Computed values

| compound | system | functional | remark | result |
|---|---|---|---|---|
| amorphous hafnium silicon aluminum oxide (Si/(Hf+Si+Al) = 0.19, Al/(Hf+Si+Al) = 0.07) | - | r2SCAN+rVV10 | a learned potential made the glass; this method failed its lab check; its conductivities tend to be low | Allen-Feldman thermal conductivity (600 K) 0.842 W/(m K) |
| amorphous zirconium yttrium oxide (Y/(Zr+Y) = 0.12) | - | r2SCAN+rVV10 | a learned potential made the glass; this method failed its lab check; its conductivities tend to be low | Allen-Feldman thermal conductivity (100 K) 0.516 W/(m K); Allen-Feldman thermal conductivity (150 K) 0.740 W/(m K); Allen-Feldman thermal conductivity (200 K) 0.897 W/(m K); Allen-Feldman thermal conductivity (250 K) 1.00 W/(m K); Allen-Feldman thermal conductivity (400 K) 1.17 W/(m K); Allen-Feldman thermal conductivity (500 K) 1.22 W/(m K) |
| amorphous gallium tin oxide (Sn/(Ga+Sn) = 0.37) | - | r2SCAN+rVV10 | a learned potential made the glass | density 5.850 g/cm³; Young's modulus 121.099 GPa; mean coordination of the cations 5.171; mean bond length 1.974 Å; formation energy -1.884 eV/atom |
| amorphous Sb37Ge23Te40 | - | r2SCAN with HSE06's shift | a learned potential made the glass; this method failed a lab check: Tauc gap, between like materials | calculated Tauc gap 0.308 eV |
| amorphous Ge–Te–Se (37 at.% Ge, 18.9 at.% Te and 44.1 at.% Se) | - | r2SCAN+D3 | a learned potential made the glass | formation energy -0.112 eV/atom |
| amorphous SiBC (atomic ratio Si:B:C = 5:20:75, 2.945 g/cm3) | - | r2SCAN+rVV10 | a learned potential made the glass | harmonic heat capacity (100 K) 0.0938 J/(g K); harmonic heat capacity (150 K) 0.236 J/(g K); harmonic heat capacity (200 K) 0.409 J/(g K); harmonic heat capacity (250 K) 0.590 J/(g K); harmonic heat capacity (300 K) 0.763 J/(g K); harmonic heat capacity (400 K) 1.06 J/(g K) |
| amorphous Ge–As–Te (30 at.% Ge, 32 at.% As and 38 at.% Te) | - | r2SCAN+rVV10 | a learned potential made the glass; this method failed its lab check; its conductivities tend to be low | Allen-Feldman thermal conductivity (600 K) 0.158 W/(m K) |
| amorphous Si-Ti-O (cation ratio Si:Ti = 93:7) | - | r2SCAN+rVV10 | a learned potential made the glass; the cells have voids; this method failed its lab check; its conductivities tend to be low | Allen-Feldman thermal conductivity (100 K) 0.467 W/(m K); Allen-Feldman thermal conductivity (150 K) 0.644 W/(m K); Allen-Feldman thermal conductivity (200 K) 0.767 W/(m K); Allen-Feldman thermal conductivity (250 K) 0.855 W/(m K); Allen-Feldman thermal conductivity (400 K) 1.01 W/(m K); Allen-Feldman thermal conductivity (500 K) 1.07 W/(m K) |
| amorphous zinc tin germanium tungsten oxide (Sn/(Zn+Sn+Ge+W) = 0.23, Ge/(Zn+Sn+Ge+W) = 0.17, W/(Zn+Sn+Ge+W) = 0.14) | - | r2SCAN+rVV10 | a learned potential made the glass; this method failed its lab check; its conductivities tend to be low | Allen-Feldman thermal conductivity (100 K) 0.392 W/(m K); Allen-Feldman thermal conductivity (150 K) 0.504 W/(m K); Allen-Feldman thermal conductivity (200 K) 0.576 W/(m K); Allen-Feldman thermal conductivity (250 K) 0.625 W/(m K); Allen-Feldman thermal conductivity (400 K) 0.703 W/(m K); Allen-Feldman thermal conductivity (500 K) 0.728 W/(m K) |
| amorphous SiON (38.7 at.% Si, 29.4 at.% O and 31.9 at.% N) | - | r2SCAN+rVV10 | a learned potential made the glass | Cahill-Pohl minimum thermal conductivity at 300 K 1.4 W/(m K); Cahill-Pohl minimum thermal conductivity at high temperature 1.9 W/(m K); longitudinal speed of sound 8.50 km/s; transverse speed of sound 4.91 km/s |
| amorphous Si0.722N0.278:H (10 at.% H, 2.596 g/cm3) | - | r2SCAN+rVV10 | a learned potential made the glass | harmonic heat capacity (100 K) 0.243 J/(g K); harmonic heat capacity (150 K) 0.406 J/(g K); harmonic heat capacity (200 K) 0.543 J/(g K); harmonic heat capacity (250 K) 0.652 J/(g K); harmonic heat capacity (300 K) 0.737 J/(g K); harmonic heat capacity (400 K) 0.855 J/(g K) |
| amorphous Si68Ge17Al15 oxide | - | r2SCAN with HSE06's shift | a learned potential made the glass | calculated Tauc gap 6.076 eV; refractive index at 633 nm 1.495 |
| amorphous AlO (atomic ratio Al:O = 40:60) | europium incorporated on the aluminum site (Eu_Al), mean over sites, Fermi level at the valence band's top, against distorted bcc Eu and fcc Al | r2SCAN | the same calculation in HSE06 failed its lab check; a learned potential made the glass | formation energy (charge +1) 1.11 eV; formation energy (charge 0) 1.12 eV; formation energy (charge -1) 3.95 eV |
| amorphous silicon boron zirconium oxide (B/(Si+B+Zr) = 0.25, Zr/(Si+B+Zr) = 0.23) | - | r2SCAN+rVV10 | a learned potential made the glass; this method failed its lab check; its conductivities tend to be low | Allen-Feldman thermal conductivity (600 K) 0.832 W/(m K) |
| amorphous bismuth lead tantalum oxide (Pb/(Bi+Pb+Ta) = 0.33, Ta/(Bi+Pb+Ta) = 0.14) | - | r2SCAN+rVV10 | a learned potential made the glass | density 8.25 g/cm³ |
| amorphous Ge34Se43Te23 | - | r2SCAN+rVV10 | a learned potential made the glass | density 4.70 g/cm³ |
| amorphous LaZrAlHfON (18.6 at.% La, 9.5 at.% Zr, 5.7 at.% Al, 4.2 at.% Hf, 58.3 at.% O and 3.7 at.% N) | - | r2SCAN | a learned potential made the glass | static dielectric constant 21.487 |
| a-Zr0.58Hf0.27La0.15O1.216N0.473 | - | r2SCAN+rVV10 | a learned potential made the glass | electronic dielectric constant 5.47; static dielectric constant 27.1 |
| amorphous Zr55Hf26Si19 oxide | - | r2SCAN with HSE06's shift | a learned potential made the glass | calculated Tauc gap 5.275 eV; refractive index at 633 nm 2.029 |
| amorphous aluminum lanthanum hafnium oxide (La/(Al+La+Hf) = 0.38, Hf/(Al+La+Hf) = 0.16) | - | r2SCAN+rVV10 | a learned potential made the glass; this method failed its lab check; its conductivities tend to be low | Allen-Feldman thermal conductivity at 300 K 0.761 W/(m K); thermal diffusivity at 300 K 0.340 mm²/s |
| amorphous AlHfSiZrON (19.1 at.% Al, 16.7 at.% Hf, 2 at.% Si, 2 at.% Zr, 40.3 at.% O and 19.9 at.% N) | - | r2SCAN+rVV10 | a learned potential made the glass | Cahill-Pohl minimum thermal conductivity at 300 K 1.1 W/(m K); Cahill-Pohl minimum thermal conductivity at high temperature 1.3 W/(m K); longitudinal speed of sound 5.73 km/s; transverse speed of sound 3.05 km/s |
| amorphous aluminum magnesium titanium silicon oxide (Mg/(Al+Mg+Ti+Si) = 0.28, Ti/(Al+Mg+Ti+Si) = 0.1, Si/(Al+Mg+Ti+Si) = 0.08) | - | a learned potential | - | density 2.936 g/cm³; number density 83.945 atoms/nm³; mean coordination of the cations 4.550 |
| amorphous silicon germanium niobium oxide (Ge/(Si+Ge+Nb) = 0.26, Nb/(Si+Ge+Nb) = 0.11) | - | r2SCAN+rVV10 | a learned potential made the glass; this method failed its lab check; its conductivities tend to be low | Allen-Feldman thermal conductivity at 300 K 0.713 W/(m K); thermal diffusivity at 300 K 0.415 mm²/s |
| amorphous indium zirconium gallium oxide (Zr/(In+Zr+Ga) = 0.12, Ga/(In+Zr+Ga) = 0.07) | - | r2SCAN with HSE06's shift | a learned potential made the glass | refractive index at 633 nm 2.112 |
| amorphous zinc gallium aluminum zirconium oxide (Ga/(Zn+Ga+Al+Zr) = 0.24, Al/(Zn+Ga+Al+Zr) = 0.17, Zr/(Zn+Ga+Al+Zr) = 0.07) | - | r2SCAN+rVV10 | a learned potential made the glass; this method failed its lab check; its conductivities tend to be low | Allen-Feldman thermal conductivity (600 K) 0.918 W/(m K) |
| amorphous lanthanum hafnium tantalum oxide (Hf/(La+Hf+Ta) = 0.25, Ta/(La+Hf+Ta) = 0.08) | - | r2SCAN+rVV10 | a learned potential made the glass | Cahill-Pohl minimum thermal conductivity at 300 K 0.75 W/(m K); Cahill-Pohl minimum thermal conductivity at high temperature 0.81 W/(m K); longitudinal speed of sound 4.53 km/s; transverse speed of sound 2.21 km/s |
| amorphous C78H22 at 1.854 g/cm³ | - | r2SCAN+rVV10 | a learned potential made the glass | pressure 1.0 GPa |
| amorphous Ge–Si–Te (13 at.% Ge, 32 at.% Si and 55 at.% Te) | - | r2SCAN+rVV10 | a learned potential made the glass; this method failed its lab check; its conductivities tend to be low | Allen-Feldman thermal conductivity (100 K) 0.120 W/(m K); Allen-Feldman thermal conductivity (150 K) 0.126 W/(m K); Allen-Feldman thermal conductivity (200 K) 0.129 W/(m K); Allen-Feldman thermal conductivity (250 K) 0.131 W/(m K); Allen-Feldman thermal conductivity (400 K) 0.133 W/(m K); Allen-Feldman thermal conductivity (500 K) 0.133 W/(m K) |
| amorphous BMgON (26.1 at.% B, 23.1 at.% Mg, 27.9 at.% O and 22.9 at.% N) | - | r2SCAN+rVV10 | a learned potential made the glass | harmonic heat capacity (500 K) 1.20 J/(g K); harmonic heat capacity (600 K) 1.28 J/(g K) |
| amorphous indium silicon oxide (Si/(In+Si) = 0.1) | - | r2SCAN with HSE06's shift | a learned potential made the glass | refractive index at 633 nm 2.081 |
| amorphous Ge19Sb13Si9Se59 | - | a learned potential | - | density 4.343 g/cm³; number density 33.213 atoms/nm³; mean coordination 2.754 |
| amorphous aluminum zirconium hafnium oxide (Zr/(Al+Zr+Hf) = 0.31, Hf/(Al+Zr+Hf) = 0.08) | - | r2SCAN+rVV10 | a learned potential made the glass | harmonic heat capacity (500 K) 0.667 J/(g K); harmonic heat capacity (600 K) 0.697 J/(g K) |